V4Mo3Cr2 intermetallic (C2/m) by r2SCAN meta-GGA -> reflection dip wavelength λ_dip 410 nm, reflectivity at the bottom of the spectral dip 56 %
Hf2PdAl (P4/nmm) by r2SCAN meta-GGA -> reflection dip wavelength λ_dip 390 nm, reflectivity at the bottom of the spectral dip 40 %
calcium lanthanum yttrium sulfide (CaLa2YS4) (P2/m) by r2SCAN meta-GGA -> reflection dip wavelength λ_dip 400 nm, reflectivity at the bottom of the spectral dip 6 %
YPtAl5 intermetallic (P4/mmm) by r2SCAN meta-GGA -> reflection dip wavelength λ_dip 420 nm, reflectivity at the bottom of the spectral dip 48 %
ZrTa14W (Cmmm) by r2SCAN meta-GGA -> reflection dip wavelength λ_dip 540 nm, reflectivity at the bottom of the spectral dip 37 %
WNi2Ir intermetallic (Pmmn) by r2SCAN meta-GGA -> reflection dip wavelength λ_dip 700 nm, reflectivity at the bottom of the spectral dip 59 %
Y4Ru3In intermetallic (P4/mmm) by r2SCAN meta-GGA -> reflection dip wavelength λ_dip 400 nm, reflectivity at the bottom of the spectral dip 41 %
lanthanum magnesium carbide (La6Mg23C) (Fm-3m) by r2SCAN meta-GGA -> reflection dip wavelength λ_dip 430 nm, reflectivity at the bottom of the spectral dip 63 %
As1 Se1 (Pmma) by r2SCAN+rVV10 -> reflection dip wavelength λ_dip 410 nm, reflectivity at the bottom of the spectral dip 34 %
lanthanum bismuth sulfide (LaBiS) (I4/mmm) by r2SCAN+rVV10 -> reflection dip wavelength λ_dip 480 nm, reflectivity at the bottom of the spectral dip 31 %
C1 Sc8 Se3 Te4 (R-3m) by r2SCAN meta-GGA -> reflection dip wavelength λ_dip 520 nm, reflectivity at the bottom of the spectral dip 24 %
ZrRhZn intermetallic (P-62m) by r2SCAN meta-GGA -> reflection dip wavelength λ_dip 640 nm, reflectivity at the bottom of the spectral dip 47 %
Y2ZnGa2 intermetallic (P4/mbm) by r2SCAN meta-GGA -> reflection dip wavelength λ_dip 540 nm, reflectivity at the bottom of the spectral dip 45 %
LaRh2Sn (R-3m) by r2SCAN meta-GGA -> reflection dip wavelength λ_dip 740 nm, reflectivity at the bottom of the spectral dip 49 %
La4AuZn3 intermetallic (P4/mmm) by r2SCAN meta-GGA -> reflection dip wavelength λ_dip 600 nm, reflectivity at the bottom of the spectral dip 59 %
Rh5Zn4In intermetallic (P4/mmm) by r2SCAN meta-GGA -> reflection dip wavelength λ_dip 700 nm, reflectivity at the bottom of the spectral dip 50 %